Q: What does PET-OMat-S (machine-learned potential) give for Ga<sub>2</sub>AlAs<sub>3</sub> in Cm, No. 8?
A: The bulk modulus is 62 GPa.

Task: estimate the rVV10 result for CdGe<sub>2</sub>Cl<sub>6</sub> in P-3m1, No. 164.
Answer: bulk modulus 23 GPa